At the LAK on r2SCAN geometries level, an O atom (bonded to 3 In; 3.05 Å from the defect) at interstitial H (charge -1; as H on metal; nearest metals In at 1.7 Å, Ga at 2.7 Å, Zn at 3.0 Å, Zn at 3.3 Å and Ga at 3.5 Å) in low-density a-InGaZnO<sub>4</sub> model with ρ = 5.24 g·cm⁻³ (remark: such values missed their lab check; a learned potential made the glass; usually not the lowest form at this charge) shows a ¹⁷O C_Q of 3.96 MHz.